Computed values

Formula; Case; Theory; Remark; Result
Si3H8 adsorbed on Si-terminated NiSi2(111) precovered with 15.6 Si per nm²; 1.15 nm² cell; optB88-vdW//rev-vdW-DF2; the same calculation in rev-vdW-DF2 missed its lab check on clean surfaces; "adsorption energy, with more negative values meaning stronger binding -0.55 eV; change in adsorption energy relative to the clean surface (positive = weaker binding) 0.09 eV"
adsorbed O2 on Al-terminated Ni2Al3(10-11); -; RPBE//rev-vdW-DF2; "the same calculation in rev-vdW-DF2 missed its lab check; some starts fell apart, so it may be short-lived"; "adsorption energy, with more negative values meaning stronger binding -3.30 eV; formation energy w.r.t. H2O(g) + H2(g) 1.43 eV"
Al(CH3CH(CH2)CH3)3 adsorbed on Al-terminated θ-CuAl2(001) precovered with 5.5 I per nm²; 1.83 nm² cell; optB88-vdW//rev-vdW-DF2; "the same calculation in rev-vdW-DF2 missed its lab check on clean surfaces; it may split as it lands; the search may have missed a lower arrangement of the layer"; adsorption energy, with more negative values meaning stronger binding -1.13 eV
CO adsorbed on Ru/Si-terminated CsCl-type RuSi(110) precovered with 6.2 CO per nm²; 0.97 nm² cell; RPBE//rev-vdW-DF2; the same calculation in rev-vdW-DF2 missed its lab check on clean surfaces; "adsorption energy, with more negative values meaning stronger binding -0.75 eV; change in adsorption energy relative to the clean surface (positive = weaker binding) 0.65 eV"
Cl on tetragonal MoSi2(112), Si-terminated and precovered with 2.4 (CH3)3CN fragments/nm²; 1.65 nm² cell; rev-vdW-DF2; this method missed its lab check on clean surfaces; adsorption energy, with more negative values meaning stronger binding -3.74 eV
TiF4 on the Si-terminated TiSi2(111) slab (Strukturbericht C54, initial H adatom density 17.6 per nm²); 1.36 nm² cell; optB88-vdW//rev-vdW-DF2; "the same calculation in rev-vdW-DF2 missed its lab check on clean surfaces; the surface itself rearranges; the layer has a lower arrangement that the search missed; the search may have missed a lower arrangement of the layer; may include a further rebuilding of the surface"; "adsorption energy, with more negative values meaning stronger binding -0.35 eV; change in adsorption energy relative to the clean surface (positive = weaker binding) -0.04 eV"
NiCp2 adsorbed on bare monoclinic ZrO2(-111); coverage 0.75 per nm², intact; RPBE-D3//r2SCAN+rVV10; not checked against measurements; Ead (negative values indicate attraction to the surface) -0.82 eV
Ni(dmap)2 adsorbed on Ni/Si-terminated NiSi(111) precovered with 1.3 dmap per nm²; 1.54 nm² cell, dmap: 1-dimethylamino-2-propoxide; r2SCAN+rVV10//rev-vdW-DF2; the same calculation in rev-vdW-DF2 missed its lab check on clean surfaces; adsorption energy, with more negative values meaning stronger binding -4.50 eV
fluorinated α-Al2O3(1-102) (8.2 nm⁻² terminal F, 8.2 nm⁻² bridging F) with adsorbed HBr; coverage 0.82 per nm², intact; ωB97M-V//r2SCAN+rVV10; "not checked against measurements; the surface is metastable, as it has a lower form"; Ead (negative values indicate attraction to the surface) -0.24 eV
C2H2 on Al/Cu-terminated η2-CuAl(001) (axis setting b < c < a); -; rev-vdW-DF2; this method missed its lab check; "adsorption energy, with more negative values meaning stronger binding -2.06 eV; formation energy w.r.t. CH4(g) + H2(g) 2.45 eV"
adsorbed AlI on Al-terminated NiAl(100); -; RPBE//rev-vdW-DF2; the same calculation in rev-vdW-DF2 missed its lab check; "adsorption energy, with more negative values meaning stronger binding -2.54 eV; formation energy relative to Al(s), HI(g) and H2(g) -2.14 eV"
H2O adsorbate on Ru(10-15) with a preadsorbed chd density of 1.2 nm⁻²; 1.69 nm² cell, chd: 1,3-cyclohexadiene; RPBE//rev-vdW-DF2; the same calculation in rev-vdW-DF2 missed its lab check on clean surfaces; adsorption energy, with more negative values meaning stronger binding -0.18 eV
N,N-dimethyltrimethylsilylamine on a bare InAs(110) slab; coverage 0.64 per nm², intact; HSE06-D3//r2SCAN+rVV10; the same calculation in r2SCAN+rVV10 missed its lab check; Ead (negative values indicate attraction to the surface) -1.23 eV
RuCp2 adsorbed on amorphous Si3N4 with 4.3 F and 4.3 NH per nm²; coverage 0.86 per nm², intact; RPBE-D3//r2SCAN+rVV10; "not checked against measurements; one small patch, and a learned potential made the glass; the surface is metastable, as it has a lower form"; Ead (negative values indicate attraction to the surface) -0.67 eV
Rh(acac)(cod) adsorbed on Rh(211) precovered with 5.6 CH3 per nm²; 1.78 nm² cell, acac: acetylacetonate, cod: 1,5-cyclooctadiene; RPBE//rev-vdW-DF2; the same calculation in rev-vdW-DF2 missed its lab check on clean surfaces; "adsorption energy, with more negative values meaning stronger binding 3.70 eV; change in adsorption energy relative to the clean surface (positive = weaker binding) 3.86 eV"
PtF6 adsorbed on Si-terminated PtSi(011) (axes b < a < c) precovered with 3.8 N(CH3)2 per nm²; 1.58 nm² cell; optB88-vdW//rev-vdW-DF2; "the same calculation in rev-vdW-DF2 missed its lab check on clean surfaces; includes a transfer of charge that depends on the cell, and is probably overstated; an adsorbed state may be short-lived; only a state on top of the layer, and a chemisorbed one may have been missed"; adsorption energy, with more negative values meaning stronger binding -3.94 eV
O2 adsorbate on OCH3-modified α-cristobalite SiO2(101) (OCH3: 4.9 nm⁻²); coverage 0.61 per nm², intact; ωB97M-V//r2SCAN+rVV10; "not checked against measurements; at best metastable, as a reacted form is lower in r2SCAN+rVV10"; Ead (negative values indicate attraction to the surface) -0.12 eV
IrCl(CO)3 on Al/Ir-terminated IrAl(110) in the presence of preadsorbed C2H5 (3.9 × 10¹⁴ cm⁻²); 1.02 nm² cell; rev-vdW-DF2; this method missed its lab check on clean surfaces; adsorption energy, with more negative values meaning stronger binding -2.91 eV
adsorbed HI on Ir(111) with preadsorbed I at 5.8 atoms/nm²; 1.03 nm² cell; optB88-vdW//rev-vdW-DF2; the same calculation in rev-vdW-DF2 missed its lab check on clean surfaces; adsorption energy, with more negative values meaning stronger binding -0.86 eV
HCHO/Mo(110) with 2.3 acac nm⁻² preadsorbed; 1.75 nm² cell, acac: acetylacetonate; rev-vdW-DF2; "this method missed its lab check on clean surfaces; the layer has a lower arrangement that the search missed"; adsorption energy, with more negative values meaning stronger binding -2.02 eV
Ta(NMe2)5 adsorbed on a free monolayer of WS2; coverage 0.72 per nm², intact; RPBE-D3//r2SCAN+rVV10; not checked against measurements; Ead (negative values indicate attraction to the surface) -0.92 eV
AlMe2(OiPr) adsorbed on Si(111), with one CH3 on each top Si atom; coverage 0.87 per nm², intact; r2SCAN+rVV10; "not checked against measurements; counts from the monomer, though the vapour can be largely dimers"; Ead (negative values indicate attraction to the surface) -0.53 eV
adsorbed NF3 on rutile SnO2(110) after fluorination to 4.7 terminal plus 4.7 bridging F per nm²; coverage 0.78 per nm², intact; HSE06-D3//r2SCAN+rVV10; "not checked against measurements; depends on the slab's thickness"; Ead (negative values indicate attraction to the surface) -0.14 eV
adsorbed 2-propanol on a bare Cu(100) surface; coverage 0.99 per nm², intact; vdW-DF2; the same calculation in r2SCAN+rVV10 missed its lab check; Ead (negative values indicate attraction to the surface) -0.48 eV